Computed values

According to GFN1-xTB (tight binding), a neutral S vacancy (site 3 of 4) in NbMoS4 [R3m] (24-atom cell) has a density of states within about 0.4 eV of the Fermi energy of 0.589 states/eV per atom.
At the DFT-LDA level, a neutral V_Nb center in a sheet of Nb1 S2 (36-atom cell) (remark: doubtful) shows a density of states within about 0.4 eV of the Fermi energy of 0.649 states/eV per atom.
According to r2SCAN meta-GGA, a neutral Li vacancy in Li [Im-3m] (54-atom cell) has a density of states within about 0.4 eV of the Fermi energy of 0.444 states/eV per atom.
At the DFT (PBEsol) level, a neutral V_Cu center (site 1 of 4) in Al1 Cu6 Ti1 [#25] (32-atom cell) shows a density of states within about 0.4 eV of the Fermi energy of 0.475 states/eV per atom.